According to PBE, LuRh4Zn3 (No. 65) has a mean atomic volume of 15.0 A^3/atom.